When substitutional antimony on the selenium site in Cd7S5Se2 (No. 119) (site fraction 1/4) is calculated with vdW-DF2 (remark: doubtful: it includes the strain energy of another functional's geometry), the substitution energy is 1.90 eV.
When substitutional germanium on the aluminum site in B2 cobalt monoaluminide (site fraction 1/16) is calculated with LDA, the DOS near E_F (about ±0.4 eV) is 0.569 states/eV per atom.
We ran HSE06 on a neutral Cl vacancy in a sheet of CoAlCl6 (32-atom cell) (remark: doubtful: the cells may be in different spin or electronic states, so their differences needn't come from the stated change) and found that its electron affinity is 6.63 eV.
We ran r2SCAN on a neutral W interstitial in Li2WF6 (P-31m) (27-atom cell) and found that its maximum atomic displacement in the host lattice is 2.049 angstrom.
We ran HSE03 on Ba2AgGa3 (Fmmm) and found that its DOS near E_F (about ±0.4 eV) is 0.603 states/eV per atom.
We ran r2SCAN+SOC on the (101) surface of HfTa2Ge2 (P4/mbm) (12.5 Å film) and found that its calculated band gap is 0.00 eV.
We ran r2SCAN on Fe3AlGe (No. 166) (remark: doubtful) and found that its formation energy from the elements is -0.06 eV/atom.
When the neutral cobalt vacancy in CsCoC4O4 (No. 82) (cell size N_atoms = 40) is calculated with r2SCAN, the net spin magnetisation per cell is 1 Bohr magnetons and the largest local magnetic moment (spin contribution) is 0.039 Bohr magnetons.
When a neutral Ga-on-Zr antisite in ZrNi4Ga (F-43m) (24-atom cell, from the pure elements) is calculated with optB86b-vdW (remark: doubtful: it includes the strain energy of another functional's geometry), the formation energy is 1.63 eV.
We ran HSE06 on the (100) surface plane of cesium tetrafluoroarsenite (No. 5) (film thickness 7.6 Å) and found that its mean NN distance is 2.012 angstrom, its film thickness (nucleus to nucleus) is 6.009 angstrom and its minimum interatomic distance is 1.747 angstrom.
We ran r2SCAN on the (11-20) surface plane of La2CoRhO6 (No. 148) (film thickness 11.2 Å) and found that its magnetic moment per atom is 0.40 μB/atom.
When a neutral Ar interstitial in H6CdI2C2N2O2 (P-1) (30-atom cell, from the pure elements) is calculated with TM (remark: doubtful: it includes the strain energy of another functional's geometry), the formation energy is 0.76 eV.
When substitutional phosphorus on the sulfur site (next to 1 Mg and 3 Y) in Mg2Y3CrS8 (No. 166) (site fraction 1/16) is calculated with r2SCAN, the net spin magnetisation per cell is 7 Bohr magnetons and the largest local magnetic moment (spin contribution) is 2.971 Bohr magnetons.
When TiNb7Al4C4 (No. 156) is calculated with r2SCAN, the lattice parameter along the a axis is 3.095 angstrom and the lattice constant c is 27.91 angstrom.
When substitutional antimony on the tin site in Nb4SnSe8 (No. 216) (site fraction 1/4) is calculated with r2SCAN, the lattice parameter along the a axis is 10.68 angstrom, the average of the 4 shortest interatomic distances from the doping site is 2.703 angstrom and the change in cell volume per atom is 0.805 %.
We ran LDA on a two-dimensional (2D) nanosheet of Sn3Pt2S10 (No. 12) (1-layer) and found that its hole eff. mass (directional harmonic avg.) is 0.555 m₀.
We ran EAM (force field) on TaMoFe4 (No. 164) and found that its bulk modulus is 216 GPa.
When substitutional lithium on the silver site (6-fold site) in Zr3Ag3S8 (No. 166) (site fraction 1/6) is calculated with r2SCAN, the lattice parameter along the a axis is 7.571 angstrom, the lattice constant c is 18.76 angstrom, the average of the 6 shortest interatomic distances from the doping site is 2.674 angstrom and the change in cell volume per atom is -0.630 %.
We ran PBEsol on a thin film exposing the (11-20) face of LiZrSe2 (~11 Å thick) and found that its calculated band gap is 0.00 eV.
When the (001) surface plane of Pt3Sn4 (No. 12) (film thickness 16.2 Å) is calculated with WC, the DOS near E_F (about ±0.2 eV) is 0.453 states/eV per atom.
We ran optB88-vdW on substitutional aluminum on the gallium site in Mg2RhGa (No. 194) (site fraction 1/8) and found that its DOS near E_F (about ±0.4 eV) is 0.500 states/eV per atom.
When the neutral germanium vacancy (next to 2 Ge, 5 Pt and 1 W) in WPt2Ge3 (No. 26) (cell size N_atoms = 24) is calculated with r2SCAN, the mean outward relaxation of the nearest neighbours around the defect is -0.028 angstrom and the maximum atomic displacement in the host lattice is 0.119 angstrom.
We ran r2SCAN on the (010) surface of Ag3SF2 (Immm) (7.3 Å film) and found that its mean NN distance is 2.388 angstrom, its film thickness (nucleus to nucleus) is 5.369 angstrom and its minimum interatomic distance is 2.253 angstrom.
We ran PBEsol on In substituting for Zn in CaZn2Ga3 (P6/mmm) (1 in 12) and found that its DOS near E_F (about ±0.4 eV) is 0.360 states/eV per atom.